First-principles data

Task: estimate the r²SCAN + spin-orbit coupling result for C4H8N16O2 (space group P-1, #2).
Answer: spin splitting of the valence band 0.00 meV, spin-splitting parameter α of the valence band 0.00 eV Å, conduction band spin-splitting energy 0.00 meV and SOC-induced spin-splitting parameter α (conduction band) 0.00 eV Å

Q: What does r²SCAN + spin-orbit coupling give for Rb2K5Au3O2 (space group I4/mmm, #139)?
A: The spin splitting of the valence band is 0.00 meV, the spin-splitting parameter α of the valence band is 0.00 eV Å, the conduction band spin-splitting energy is 0.00 meV and the SOC-induced spin-splitting parameter α (conduction band) is 0.00 eV Å.